DFT results

| crystal | space group | case | method | calculated band gap [eV] |
|---|---|---|---|---|
| Ag2HgGeTe4 | I-42m | (100) surface, 12.7 Å film | HSE12s | 1.18 |